Computed values

Within DFT-r2SCAN, a titanium atom occupying an indium lattice site in InAl₃As₄ [P4̄3m, cubic] (alloy with ordered site occupancies) is found to have a distance from the Ti atom to its nearest neighbour, As (charge +1) of 2.49 Å, a displacement of the Ti atom from the lattice site (charge +1) of 0.01 Å, a distance from the Ti atom to its nearest neighbour, As (charge 0) of 2.53 Å, a displacement of the Ti atom from the lattice site (charge 0) of 0.01 Å, a distance from the Ti atom to its nearest neighbour, As (charge -1) of 2.56 Å and a displacement of the Ti atom from the lattice site (charge -1) of 0.00 Å.